Simulation summary

| Compound | Case | Method | Remark | C_Q(¹⁷O) [MHz] |
|---|---|---|---|---|
| amorphous InGaZnO4 of low density (4.75 g/cm³) | O atom (bonded to 1 In and 2 Zn; 3.04 Å from the defect) at interstitial H (charge -1; as a hydroxyl; nearest metals Zn at 2.4 Å, In at 2.6 Å, In at 2.6 Å, In at 2.9 Å and Zn at 3.2 Å) | HSE06 on r2SCAN geometries | such values missed their lab check; a learned potential made the glass; it may ionize in a larger cell; metals trap two of the electrons, and in HSE06 such forms are almost never as stable as charge +1 | 4.57 |